Simulation summary

* FeBi2F8 in C2/m, (010) surface, 3.7 Å film: PBEsol+SOC magnetic moment per atom 0.36 μB/atom